Computed values

formula, symmetry, case, method, remark, result
hexagonal Zr5NiSb3, P6_3/mcm, cell and coordinates from the r²SCAN meta-GGA, r2SCAN + Boltzmann transport with a constant relaxation time, this method missed its lab check on Hall coefficients for a constant mean free path; the mean Hall coefficient's sign depends on the scattering that is assumed; so anisotropic that a polycrystal's value can lie far from the mean, "ordinary Hall effect (OHE) coefficient in a weak a-axis magnetic field at 295 K (negative for electrons) -0.539 ×10⁻¹⁰ m³/C; ordinary Hall resistivity per unit field ρH/B at 295 K for weak B along c (negative for electron-like conduction) -6.49 ×10⁻¹⁰ m³/C; ordinary Hall effect (OHE) coefficient averaged over orientations at 295 K (weak field, negative for electrons) -2.52 ×10⁻¹⁰ m³/C"
orthorhombic Sc3Cu4Ge4, Immm, "structure optimized with r2SCAN, axes chosen so that c > b > a", HSE06 + Boltzmann transport with a constant mean free path, the same calculation in r2SCAN missed its lab check; a component's sign depends on the scattering that is assumed; so anisotropic that a polycrystal's value can lie far from the mean, "ordinary Hall effect (OHE) coefficient in a weak a-axis magnetic field at 295 K (negative for electrons) 5.84 ×10⁻¹⁰ m³/C; ordinary RH at 295 K (H ∥ b, low-field limit, negative if electron-like) 6.21 ×10⁻¹⁰ m³/C; ordinary Hall resistivity per unit field ρH/B at 295 K for weak B along c (negative for electron-like conduction) 10.9 ×10⁻¹⁰ m³/C; ordinary Hall effect (OHE) coefficient averaged over orientations at 295 K (weak field, negative for electrons) 7.64 ×10⁻¹⁰ m³/C"
orthorhombic La2Al3Ge4, Cmce, "at the r2SCAN equilibrium geometry, lattice constants ordered a < c < b", HSE06 + Boltzmann transport with a constant relaxation time, the same calculation in r2SCAN missed its lab check on Hall coefficients for a constant mean free path; the mean Hall coefficient's sign depends on the scattering that is assumed; so anisotropic that a polycrystal's value can lie far from the mean, "ordinary Hall effect (OHE) coefficient in a weak a-axis magnetic field at 295 K (negative for electrons) 2.48 ×10⁻¹⁰ m³/C; ordinary RH at 295 K (H ∥ b, low-field limit, negative if electron-like) 5.04 ×10⁻¹⁰ m³/C; ordinary Hall resistivity per unit field ρH/B at 295 K for weak B along c (negative for electron-like conduction) -0.656 ×10⁻¹⁰ m³/C; ordinary Hall effect (OHE) coefficient averaged over orientations at 295 K (weak field, negative for electrons) 2.29 ×10⁻¹⁰ m³/C"
tetragonal Pt5HgP, P4/mmm, cell and coordinates from the r²SCAN meta-GGA, PBEsol + Boltzmann transport with a constant mean free path, the same calculation in r2SCAN missed its lab check; a component's sign depends on the scattering that is assumed, "ordinary Hall effect (OHE) coefficient in a weak a-axis magnetic field at 295 K (negative for electrons) 5.04 ×10⁻¹⁰ m³/C; ordinary Hall resistivity per unit field ρH/B at 295 K for weak B along c (negative for electron-like conduction) 1.98 ×10⁻¹⁰ m³/C; ordinary Hall effect (OHE) coefficient averaged over orientations at 295 K (weak field, negative for electrons) 4.02 ×10⁻¹⁰ m³/C"